Q: What does DFT (r2SCAN) give for GaAl2BAs4 [R3m]?
A: The direction-averaged hole mass m_h (harmonic mean) is 0.179 m_e.

Q: What does DFT (LDA) give for BaGa2Al4 [Cmmm, orthorhombic]?
A: The heat of formation is -0.25 eV per atom.

Q: What does DFT (PBEsol) give for Be2CdZnS4 [P3m1, trigonal]?
A: The m_e* is 0.29 m_e.

Task: estimate the rev-vdW-DF2 result for Ti2PtN [R-3m, rhombohedral].
Answer: calculated bandgap energy 0.00 eV

Task: estimate the DFT (PBEsol) result for Ag2ZnSiS2Se2 [Fmm2, orthorhombic] (remark: doubtful).
Answer: mean electronic dielectric constant ε_∞ 7.948 and polarization-averaged long-wavelength refractive index 2.819

Q: What does DFT (r2SCAN) give for BaSrAlGe [Amm2]?
A: The heat of formation is -0.51 eV per atom.

Q: What does DFT (r2SCAN) give for Ta2Rh [I4/mcm, tetragonal] (on the lattice of Ta2Co)?
A: The ρ(300 K) is 39.3 uOhm cm.

Q: What does DFT (LDA) give for L12 FePd3 [Pm-3m, cubic] (+4.5% biaxial strain in the (110) plane, other dimensions held)?
A: The net magnetic moment μ is 1.06 μB per atom.
In the lab, unstrained FePd3 (Cu3Au type (L1_2), Pm-3m) shows a saturation moment per atom of 0.975 μB.

Q: What does DFT (PBEsol) give for Mg3CdO4 [P3m1]?
A: The heat of formation is -2.21 eV per atom.

Q: What does DFT (PBEsol) give for NbVAu2Al2 [C2/m]?
A: The net magnetic moment μ is 0.28 μB per atom.

Task: estimate the PET-OMAD-S (machine-learned potential) result for BeCd2SeTe2 [P3m1, trigonal].
Answer: G_H 13.22 GPa, aggregate Young's modulus Y (VRH) 36.17 GPa, C11 55.65 GPa, C12 37.26 GPa, C13 34.50 GPa and C33 100.0 GPa

Task: estimate the MACE-MPA-0 (machine-learned potential) result for Ni3Sn [P63/mmc] (-2.4% uniaxial strain along [1-100]).
Answer: lowest Γ-point phonon frequency excluding acoustic modes (imaginary reported as negative) 95.23 cm⁻¹

Task: estimate the r²SCAN+D3(BJ) result for BaCaBiSbO6 [R3].
Answer: heat of formation -2.26 eV per atom

Q: What does MACE-MPA-0 (machine-learned potential) give for Y2HfP3 [I4/mmm]?
A: The heat of formation is -1.49 eV per atom.

Task: estimate the DFT (PBEsol) result for NbRuAs [F-43m, cubic] (on the lattice of NbRuSb) (remark: without LO-TO splitting).
Answer: maximum zone-center phonon frequency (no LO-TO splitting) 195 cm⁻¹

Task: estimate the DFT (r2SCAN) result for BaTiMnBi2O [Pmmm, orthorhombic] (remark: doubtful).
Answer: net magnetic moment μ 0.52 μB per atom